r2SCAN run on orthorhombic CrMn2GeC [Cmcm, #63] finished: density = 6.82 g/cm³, energy above competing phases = 36 meV/atom, cohesive energy = 4.37 eV/atom, states at Fermi level = 0.40 per eV per atom
r²SCAN+U run on Fe2MoO6 [Cm] finished: density = 4.09 g/cm³